Computed values

- Ba<sub>3</sub>B<sub>6</sub>O<sub>11</sub>F<sub>2</sub>(10-1) surface (space group P2<sub>1</sub>): r²SCAN+rVV10 (remark: from the mean of two faces 1.1 eV apart; about 0.7 eV more on a face of like energy) semilocal electron affinity 0.37 eV, semilocal ionisation energy 6.26 eV
- weberite-type Tb<sub>3</sub>NbO<sub>7</sub>(011) surface: r²SCAN (remark: 4f levels left out) semilocal electron affinity 3.11 eV, semilocal ionisation energy 6.40 eV
- CsBiF<sub>6</sub> (cesium bismuth fluoride) (space group Fm-3m), (100) slab: r²SCAN+rVV10 semilocal electron affinity 5.69 eV, semilocal ionisation energy 10.04 eV
- Li<sub>3</sub>AlGeO<sub>5</sub>(010) surface (space group Pna2<sub>1</sub>): r²SCAN+rVV10 semilocal electron affinity 1.84 eV, semilocal ionisation energy 6.71 eV